silica (SiO₂) (Ima2), +2% uniaxial strain along [100] | HSE06@PBE | calculated band gap: 7.5 eV; vs measured: unstrained SiO2 (phase not stated): band gap 9.2 eV
AlInPSb (P3m1) | revPBE+D3(BJ) | calculated band gap: 0.0 eV